Computed values

PBEsol gives LaNiAs<sub>2</sub> (P4/nmm) a lowest optical phonon at the zone centre (negative if imaginary) of 19.44 cm⁻¹.
PBEsol gives In<sub>3</sub>Ga<sub>3</sub>P<sub>5</sub>As (P3m1) a lowest optical phonon at the zone centre (negative if imaginary) of 35.09 cm⁻¹.
PBEsol gives Co<sub>5</sub>Ni (Cmmm) a lowest optical phonon at the zone centre (negative if imaginary) of 184.9 cm⁻¹.
HISS gives VCu7 (Fm-3m) a lowest optical phonon at the zone centre (negative if imaginary) of 92.61 cm⁻¹.
PET-OMat-S (machine-learned potential) gives Zr<sub>2</sub>AgNiCu<sub>2</sub>In<sub>2</sub> (P-4m2) a lowest optical phonon at the zone centre (negative if imaginary) of 54.00 cm⁻¹.
MACE-MPA-0 (machine-learned potential) predicts that CaMgZnSi<sub>2</sub> (I-4m2) has a lowest optical phonon at the zone centre (negative if imaginary) of 99.09 cm⁻¹.
PET-OMat-S (machine-learned potential) gives FeRh<sub>2</sub>Ga<sub>3</sub> (P4/mmm) a lowest optical phonon at the zone centre (negative if imaginary) of 85.84 cm⁻¹.
MACE-MPA-0 (machine-learned potential) predicts that CaV<sub>2</sub>O<sub>6</sub> (P-31m) has a lowest optical phonon at the zone centre (negative if imaginary) of -200.3 cm⁻¹.
PBEsol predicts that YLiGa (C2/m) has a lowest optical phonon at the zone centre (negative if imaginary) of 71.22 cm⁻¹.
MACE-MPA-0+D3(BJ) (machine-learned potential) predicts that Mg<sub>2</sub>SnSiN<sub>4</sub> (I-4) has a lowest optical phonon at the zone centre (negative if imaginary) of 204.5 cm⁻¹.
SevenNet-l3i5 (machine-learned potential) predicts that VCrP (P-31m) (remark: doubtful: it relaxed to a cell whose proportions differ from the given one's by over 8%) has a lowest optical phonon at the zone centre (negative if imaginary) of 52.09 cm⁻¹.
PET-MAD-S 1.6 (machine-learned potential) gives LaV<sub>2</sub>Si<sub>2</sub>C (P4/mmm) a lowest optical phonon at the zone centre (negative if imaginary) of 145.0 cm⁻¹.
PET-OMat-S+D3(BJ) (machine-learned potential) predicts that FeWCl7 (P1) has a lowest optical phonon at the zone centre (negative if imaginary) of 40.30 cm⁻¹.
PET-MAD-S 1.6 (machine-learned potential) gives Au8Zn2Mg (C2/m) a lowest optical phonon at the zone centre (negative if imaginary) of 34.91 cm⁻¹.
PBEsol predicts that anatase TiO<sub>2</sub> (I4<sub>1</sub>/amd) (under biaxial strain of -2% in the (001) plane) has a lowest optical phonon at the zone centre (negative if imaginary) of 144.3 cm⁻¹, a mean electronic relative permittivity of 6.622, a long-wavelength refractive index (mean over directions) of 2.573 and a birefringence (extraordinary less ordinary index) of -0.128. When unstrained TiO2 (anatase, I41/amd) is measured, the electronic permittivity is 6.25 (single crystal, from square of refractive index), the refractive index is 2.55 (in air) and the size of the birefringence is 0.073 (at 589 nm, uniaxial negative).
LDA predicts that Ta2WAl (P4/mmm) has a lowest optical phonon at the zone centre (negative if imaginary) of 118.7 cm⁻¹.